Q: What does RPBE//r2SCAN+rVV10 give for the etch step HBr(g) → Br (on 2 Hf) + H (on 1 O) (HBr splitting its H-Br bond, starting over Hf and O) on pristine monoclinic HfO₂(001) (cell area 1.06 nm²) (remark: not checked against measurements; other bonds change too; the surface is metastable, as it has a lower form)?
A: The energy of the lowest-lying product found for the same dissociation relative to the separated reactants (connectivity may differ from that written) is -2.01 eV.

Task: estimate the r2SCAN+rVV10 result for the band of the Si-O stretch of O bonded to Hf and Si (mixed with the Hf-O stretch of O bonded to Hf and Si; one mode per cell) at the reacting site before the step O-HfCl3* + N2H4 → O-HfCl2(NHNH2)* + HCl (earlier: HfCl4 binds at O-H and loses Cl as HCl) on hydroxylated α-cristobalite SiO₂(101) (single silanols, 4.9 OH/nm²) (simulation cell of 1.6 nm²).
Answer: mean bond length ⟨r⟩ of the stretching bonds 1.620 Å, longitudinal Cartesian force constant between the bonded atoms 23.5 eV/Å² and assigned motion's contribution to the vibrational band 54 %

Q: What does rev-vdW-DF2 give for CHCC adspecies on the Si termination of NiSi₂(111)?
A: The total net Bader charge summed over the adsorbate atoms is -1.85 e, the ΔΦ upon adsorption (1 adsorbate per 1.15 nm²) is -0.21 eV and the maximum harmonic vibrational wavenumber of the adsorbate is 3121 cm-1.

Task: estimate the r²SCAN result for N_O in the Mo(110)/a-Al₂O₃/Mo(110) stack (amorphous Al₂O₃ region, 4.9 Å away from the last atomic plane of the electrode at interface 1, bonded to 3×Al, 8.9×10¹³ cm⁻²) (remark: one site in one model).
Answer: defect-induced gain in Bader electrons of the electrode -0.06, net atomic charge of N from Bader analysis -2.40 e and shortest bond distance from the N atom, to a neighboring Al 1.76 Å

Q: What does LAK on r2SCAN geometries give for an O atom (bonded to 2 In and 2 Zn; 3.75 Å from the defect) at interstitial H (charge -1; as a hydroxyl; nearest metals Ga at 2.4 Å, Zn at 2.6 Å, In at 2.8 Å, Zn at 3.3 Å and Zn at 3.4 Å) in low-density amorphous InGaZnO₄ (4.75 g/cm³) (remark: such values missed their lab check; a learned potential made the glass; metals trap two of the electrons, and in HSE06 such forms are almost never as stable as charge +1; includes a lasting rearrangement of the glass)?
A: The electric quadrupole coupling constant C_Q of the O-17 nucleus is 1.36 MHz.

Task: estimate the rev-vdW-DF2 result for the reaction C2H4* → CH2CH* + H* on Ir(111) precovered with 3.9 CH3C per nm² (1.03 nm² cell) (remark: this method missed its lab check on clean surfaces' barriers; any barrier to entering the layer is left out).
Answer: transition-state energy referenced to the vapor-phase reactant -0.67 eV

Q: What does a collision-limit estimate on CCSD(T)//PBE0-D3(BJ) give for the gas-phase reaction Ti(NMe2)2(OH)2 → Ti(NMe2)(OH)2 + NMe2 (remark: not checked against measurements)?
A: The log10(k∞,max/s⁻¹) at 200 °C is -15.3, the log10(k∞,max/s⁻¹) at 300 °C is -9.2 and the log10(k∞,max/s⁻¹) at 400 °C is -5.0.

Task: estimate the r2SCAN on HSE06 geometries result for a native O interstitial (Oᵢ) in sapphire (alumina) (charge -1, spin 1/2, about C2 symmetry, nucleus: Al with 6 O at 1.86 to 1.99 Å, 2.78 Å from the atom with the most spin, mean of 2 alike) (remark: this charge is never the stable one; the sign means little, as η is near 1).
Answer: ²⁷Al quadrupolar coupling constant -1.16 MHz

Q: What does rev-vdW-DF2 give for the CH₂C(C)O/Ru(101̄5) adsorption system?
A: The shortest C–Ru bond length between adsorbate and surface is 2.03 Å, the shortest O–Ru bond length between adsorbate and surface is 1.99 Å, the longest carbon-carbon bond length in the adsorbate is 1.47 Å, the longest intra-adsorbate C-H bond length is 1.10 Å and the carbon–oxygen bond length in the adsorbate is 1.34 Å.

Q: What does rev-vdW-DF2 on r2SCAN+rVV10 geometries give for one Pb adatom on free-standing graphene with a V2(H)4 divacancy, i.e. one H bonded to each of the 4 rim atoms (remark: the same calculation in r2SCAN+rVV10 missed its lab check)?
A: The E_bind at the most favourable binding site, free-atom reference, positive when bound is 1.07 eV, the energy at the penetration transition state, referenced to the free atom is 2.72 eV, the most favourable site energy, adatom on the perfect sheet taken as zero is -0.60 eV and the saddle-point energy for permeation through the sheet, relative to an adatom on the pristine sheet is 3.19 eV.

Task: estimate the r2SCAN+rVV10+SOC result for Ru_ad on free-standing ML 2H-WSe₂ (remark: the same atoms are lower as another defect; such values missed their lab check).
Answer: (+1/0) defect level above the top of the valence band 0.06 eV, (+1/0) defect level below the bottom of the conduction band 1.35 eV, charge-state transition energy E(+1/0) on the absolute vacuum scale -5.03 eV, (0/−1) defect level above the top of the valence band 1.30 eV, (0/−1) defect level below the bottom of the conduction band 0.11 eV and charge-state transition energy E(0/-1) on the absolute vacuum scale -3.79 eV

Task: estimate the a collision-limit estimate on CCSD(T)//PBE0-D3(BJ) result for the gas-phase reaction InCl2(StBu) → InCl2 + StBu (remark: not checked against measurements).
Answer: log10(k∞,max/s⁻¹) at 200 °C -11.8, log10(k∞,max/s⁻¹) at 300 °C -6.3 and log10(k∞,max/s⁻¹) at 400 °C -2.4